crystal, system, functional, remark, result
α-cristobalite SiO2(101) with 4.9 Q³ silanols/nm², "surface O atom (bonded to Si, and to Ta of the adsorbate; 0.3 Å below the adsorbate-free surface's top heavy atom) beside the adsorbed product of the step O-TaCl4* + H2O → O-TaCl3(OH)* + HCl (earlier: TaCl5 binds at O-H and loses Cl as HCl), θ = 0.61 nm⁻²", PBEsol ΔSCF on r²SCAN+rVV10 geometries, "its lab check passed, but had no case like this; the product may have lower forms", "core-level O 1s binding energy (from the vacuum level of the adsorbate-free surface, calibrated to one measured line) 537.71 eV; core-level O 1s binding-energy shift (relative to the substrate's own line) -0.23 eV"
"HfO2(-111) (monoclinic, clean surface)", "surface O atom (bonded to 2 Hf, and to Al of the adsorbate; level with the adsorbate-free surface's top heavy atom) beside intact adsorbed AlMe2Cl, θ = 0.76 nm⁻²", HSE06 ΔSCF on r²SCAN+rVV10 geometries, "its lab check passed, but had no case like this", "core-level O 1s binding energy (from the vacuum level of the adsorbate-free surface, calibrated to one measured line) 535.38 eV; core-level O 1s binding-energy shift (relative to the substrate's own line) -0.10 eV"
clean (0001) surface of ruthenium, "O atom (in CHO2; bonded to H and C) of reacted HCOOH (split into CHO2 (on Ru) and H (on Ru)), θ = 0.99 nm⁻²", RPBE ΔSCF on r²SCAN+rVV10 geometries, other products may be lower, "core-level O 1s binding energy (from the Fermi level, calibrated to one measured line) 533.19 eV"
amorphous InGaZnO4 with a surface OH density of 6.9 nm⁻², "surface O atom (bonded to H and In, and to Al of the adsorbate; donating an H bond to O; 0.1 Å above the adsorbate-free surface's top heavy atom) beside the adsorbed product of the step O-AlCl2* + H2O → O-AlCl(OH)* + HCl (earlier: AlCl3 monomer binds at O-H and loses Cl as HCl), θ = 0.86 nm⁻²", r²SCAN ΔSCF on r²SCAN+rVV10 geometries, "its lab check passed, but had no case like this; one small patch, and a learned potential made the glass; the surface is metastable, as it has a lower form; the product may have lower forms", "core-level O 1s binding energy (from the vacuum level of the adsorbate-free surface, calibrated to one measured line) 536.43 eV; core-level O 1s binding-energy shift (relative to the substrate's own line) 1.88 eV; initial-state part of the O 1s shift (relative to the substrate's own line) 0.53 eV; final-state (screening) part of the O 1s shift (relative to the substrate's own line) 1.35 eV"
amorphous Al2O3 with a surface OH density of 7.2 nm⁻², "O atom (in CO2; bonded to C; accepting 2 H bonds from O) of reacted CO2 (turned into CHO3 (with OH from the slab, on Al)), θ = 0.90 nm⁻²", r²SCAN ΔSCF on r²SCAN+rVV10 geometries, "one small patch, and a learned potential made the glass; the surface is metastable, as it has a lower form; other products may be lower", "core-level O 1s binding energy (from the vacuum level of the adsorbate-free surface, calibrated to one measured line) 537.31 eV; core-level O 1s binding-energy shift (relative to the substrate's own line) 1.28 eV; initial-state part of the O 1s shift (relative to the substrate's own line) 0.57 eV; final-state (screening) part of the O 1s shift (relative to the substrate's own line) 0.71 eV"
a-HfO2 on a-InGaZn4O7, mean line of the regular O atoms inside the amorphous InGaZn4O7 in a stack, r²SCAN ΔSCF on HSE06 geometries, one small model of the interface, "core-level O 1s binding energy (from the valence band maximum of amorphous InGaZn4O7, calibrated to one measured line) 528.72 eV"
clean hexagonal La2O3(0001), "surface O atom (bonded to 6 La; 2.0 Å below the adsorbate-free surface's top heavy atom) beside the adsorbed product of the step MoO2Cl2 → MoO2Cl* + Cl*, θ = 0.83 nm⁻²", PBEsol ΔSCF on r²SCAN+rVV10 geometries, "its lab check passed, but had no case like this; the product may have lower forms; a little less sure, as it converged slowly", "core-level O 1s binding energy (from the vacuum level of the adsorbate-free surface, calibrated to one measured line) 533.04 eV"
a-Al2O3 between two TaN(001) contacts (4.8 extra O/nm²), mean line of the regular O atoms 3 to 5.5 Å from the metal in the amorphous Al2O3 in a stack, r²SCAN ΔSCF, "one small model of the interface; the stack has a lower, rebuilt form; the oxide's binding energies are probably too high", "core-level O 1s binding energy (from the Fermi level, calibrated to one measured line) 532.05 eV"
Mo(110) surface with a 1/2 ML (2×1) oxygen overlayer in threefold sites, "surface O atom (bonded to 3 Mo, and to Mg of the adsorbate; 0.1 Å above the adsorbate-free surface's top heavy atom; one of 2 alike) beside intact adsorbed MgCp2, θ = 0.89 nm⁻²", r²SCAN ΔSCF on r²SCAN+rVV10 geometries, "its lab check passed, but had no case like this; partly dissociated, with a bond stretched by over 18%", "core-level O 1s binding energy (from the Fermi level, calibrated to one measured line) 530.38 eV"
"ZrO2(-111) (monoclinic, clean surface)", "O atom (bonded to C, and to Zr of the surface) of intact adsorbed acetic acid, θ = 0.75 nm⁻²", PBEsol ΔSCF on r²SCAN+rVV10 geometries, "its lab check passed, but had no case like this; at best metastable, as a reacted form is lower", "core-level O 1s binding energy (from the vacuum level of the adsorbate-free surface, calibrated to one measured line) 536.43 eV; core-level O 1s binding-energy shift (relative to the substrate's own line) 1.09 eV"
bare Al(111), "O atom (bonded to H and C, and to Al of the surface) of intact adsorbed EtOH, coverage 0.91 per nm²", PBEsol ΔSCF on r²SCAN+rVV10 geometries, "its lab check passed, but had no case like this", "core-level O 1s binding energy (from the Fermi level, calibrated to one measured line) 534.10 eV"
pristine TiN (100) facet, "O atom (bonded to C, and to Ti of the surface) of intact adsorbed CF3COOH, θ = 0.86 nm⁻²", r²SCAN ΔSCF on r²SCAN+rVV10 geometries, "its lab check passed, but had no case like this; at best metastable, as a reacted form is lower", "core-level O 1s binding energy (from the Fermi level, calibrated to one measured line) 531.70 eV"